DFT results

InGaSbBi (space group I212121) | r2SCAN | atomic volume: 34 Å³/atom